We ran r²SCAN on Te incorporated on the O sublattice (Te<sub>O</sub>) in corundum (Al<sub>2</sub>O<sub>3</sub>) (net charge 0 e) and found that its average net Bader charge of 2 aluminum atoms at a distance of 2.3 Å from the defect centre is 2.44 e, its average net Bader charge of 2 aluminum atoms at a distance of 2.4 Å from the defect centre is 2.46 e, its average net Bader charge of 4 oxygen atoms at a distance of 2.8 Å from the defect centre is -1.67 e, its average net Bader charge of 6 oxygen atoms at a distance of 2.9 Å from the defect centre is -1.68 e, its net Bader charge of one oxygen atom located 3.0 Å from the centre of the defect is -1.68 e and its average net Bader charge of 2 oxygen atoms at a distance of 3.9 Å from the defect centre is -1.68 e.